DFT results

Gd-doped polar orthorhombic HfO₂ (Pca2₁) with Gd on 6.25% of cation sites and charge-compensating vacancies on 1.56% of O sites, (111) layer under equibiaxial strain of -3%, one Hf₃₀Gd₂O₆₃ special quasi-random cell, domain-wall-free polarization reversal through the tetragonal phase | PBEsol (remark: the same calculation in r2SCAN+rVV10 missed its lab check; real films switch at far lower fields) | intrinsic coercive field for forward switching, from the steepest slope of the energy path: 5.9 MV/cm | Ec (intrinsic, max. path slope, backward): 6.5 MV/cm
Y-doped polar orthorhombic HfO₂ (Pca2₁) with Y on 6.25% of cation sites and charge-compensating vacancies on 1.56% of O sites, (111) layer under equibiaxial strain of -1%, one Hf₃₀Y₂O₆₃ special quasi-random cell, domain-wall-free polarization reversal through the tetragonal phase | r²SCAN+rVV10 (remark: this method missed its lab check; real films switch at far lower fields) | intrinsic coercive field for forward switching, from the steepest slope of the energy path: 14.6 MV/cm | Ec (intrinsic, max. path slope, backward): 12.5 MV/cm
Hf₀.₅Zr₀.₅O₂ (polar orthorhombic, No. 29) doped with Al and W on 12.5% and 6.25% of the cation sites respectively, no applied stress, one quasirandom Hf₁₃Zr₁₃Al₄W₂O₆₄ supercell, single-domain homogeneous reversal, Pbcm-mediated, O crossing from one side of the cation planes to the other | PBEsol (remark: the same calculation in r2SCAN+rVV10 missed its lab check; real films switch at far lower fields) | intrinsic coercive field for forward switching, from the steepest slope of the energy path: 15.7 MV/cm | Ec (intrinsic, max. path slope, backward): 15.3 MV/cm
Zn and Zr co-doped wurtzite AlN (8.33% and 8.33% of cation sites, respectively), Al₄₀Zn₄Zr₄N₄₈ SQS (one configuration), (0001) film strained biaxially by -2%, homogeneous +P to -P or reverse switching through the layered hexagonal structure | LDA (remark: the same calculation in r2SCAN+rVV10 missed its lab check; real films switch at far lower fields) | intrinsic coercive field for forward switching, from the steepest slope of the energy path: 38.9 MV/cm | Ec (intrinsic, max. path slope, backward): 39.1 MV/cm
polar orthorhombic (Pca21) HfO2 with La on 6.25% of the cation sites and Nb on 6.25% of the cation sites, (001) film at 0% biaxial strain, one quasi-random Hf28La2Nb2O64 cell, uniform polarization reversal with the polar and spacer layers swapping roles | r²SCAN (remark: the same calculation in r2SCAN+rVV10 missed its lab check; real films switch at far lower fields) | intrinsic coercive field for forward switching, from the steepest slope of the energy path: 12.8 MV/cm | Ec (intrinsic, max. path slope, backward): 26.4 MV/cm
HfO₂ (polar orthorhombic, No. 29) doped with Sc and W on 6.25% and 3.12% of the cation sites respectively, stress-free cell, one SQS of composition Hf₂₉Sc₂WO₆₄, uniform +P to -P reversal, polar ↔ spacer layers | PBEsol (remark: the same calculation in r2SCAN+rVV10 missed its lab check; another path to the same state is lower; real films switch at far lower fields) | intrinsic coercive field for forward switching, from the steepest slope of the energy path: 15.4 MV/cm | Ec (intrinsic, max. path slope, backward): 14.5 MV/cm
Ba-doped polar orthorhombic HfO₂ (Pca2₁) with Ba on 6.25% of cation sites and charge-compensating vacancies on 3.12% of O sites, ε = -2% (biaxial), (111) film, Hf₃₀Ba₂O₆₂ SQS supercell, uniform P reversal, oxygen moving across the cation planes via a Pbcm structure | LDA (remark: the same calculation in r2SCAN+rVV10 missed its lab check; real films switch at far lower fields) | intrinsic coercive field for forward switching, from the steepest slope of the energy path: 17.2 MV/cm | Ec (intrinsic, max. path slope, backward): 20.3 MV/cm
Be and Hf co-doped wurtzite AlN (12.5% and 12.5% of cation sites, respectively), zero external stress, single Al₃₆Be₆Hf₆N₄₈ SQS cell, concerted ferroelectric switching via layered hexagonal geometry | LDA (remark: the same calculation in r2SCAN+rVV10 missed its lab check; real films switch at far lower fields) | intrinsic coercive field for forward switching, from the steepest slope of the energy path: 16.8 MV/cm | Ec (intrinsic, max. path slope, backward): 17.0 MV/cm
polar orthorhombic (Pca21) ZrO2 with Ga on 6.25% of the cation sites and compensating vacancies on 1.56% of the O sites, (001) film at -2% biaxial strain, one quasi-random Zr30Ga2O63 cell, uniform polarization reversal with oxygen crossing the cation planes, through Pbcm | r²SCAN+rVV10 (remark: this method missed its lab check; real films switch at far lower fields) | intrinsic coercive field for forward switching, from the steepest slope of the energy path: 13.2 MV/cm | Ec (intrinsic, max. path slope, backward): 10.3 MV/cm
wurtzite Al0.67Sc0.33N with Zn on 2.08% of the cation sites and Ti on 2.08% of the cation sites, stress-free, one quasi-random Al30Sc16TiZnN48 cell, uniform polarization reversal through the layered hexagonal structure | LDA (remark: the same calculation in r2SCAN+rVV10 missed its lab check; real films switch at far lower fields) | intrinsic coercive field for forward switching, from the steepest slope of the energy path: 7.0 MV/cm | Ec (intrinsic, max. path slope, backward): 6.0 MV/cm
Ba-doped polar orthorhombic Hf₀.₅Zr₀.₅O₂ (Pca2₁) with Ba on 3.12% of cation sites and charge-compensating vacancies on 1.56% of O sites, ε = -2% (biaxial), (001) film, Zr₁₆Hf₁₅BaO₆₃ SQS supercell, uniform P reversal, oxygen moving across the cation planes via a Pbcm structure | r²SCAN+rVV10 (remark: this method missed its lab check; real films switch at far lower fields) | intrinsic coercive field for forward switching, from the steepest slope of the energy path: 17.6 MV/cm | Ec (intrinsic, max. path slope, backward): 19.5 MV/cm
w-AlN:Y with Y at 33.3% of cation sites, Al₃₂Y₁₆N₄₈ SQS (one configuration), (0001) film strained biaxially by 0%, homogeneous +P to -P or reverse switching through the layered hexagonal structure | r²SCAN (remark: the same calculation in r2SCAN+rVV10 missed its lab check; real films switch at far lower fields) | intrinsic coercive field for forward switching, from the steepest slope of the energy path: 30.5 MV/cm | Ec (intrinsic, max. path slope, backward): 31.0 MV/cm